Calculated properties

Compound; Symmetry; System; Functional; Remark; Electron effective mass [m_e]
C4H4AlI3N2; P-1; -; rVV10; doubtful; 4.07
In3AlP3As; P3m1, No. 156; -2.25% biaxial strain parallel to (0001); HSE; -; 0.11